Measurements on VC (cubic face-centered, Fm-3m) find a formation enthalpy of -24.1 kcal/mol. Within GGA-PBEsol, VC (space group P63/mmc) (started as wurtzite) is found to have a ΔEf of -0.35 eV atom⁻¹. Experiment gives CO2 (solid, Pa-3) a Young's modulus of 13.12 GPa (80 K). Within MACE-MPA-0+D3(BJ) (machine-learned potential), CO2 (space group P42/mnm) (remark: doubtful: it relaxed to a cell whose proportions differ from the given one's by over 8%) is found to have a Voigt–Reuss–Hill shear modulus of 2.69 GPa, a modulus of elasticity (Hill average) of 7.21 GPa, a second-order elastic constant C11 of 13.28 GPa, a second-order elastic constant C12 of 6.42 GPa, a second-order elastic constant C13 of 5.23 GPa and a second-order elastic constant C33 of 9.53 GPa. Cd6S2Se3Te (space group Pm) was studied in r²SCAN, where its average volume per atom equals 28.7 Å³/atom. Within r²SCAN, Ba4SiI4 (space group C2/m) is found to have a theoretical minimum direct band gap of 0.519 eV.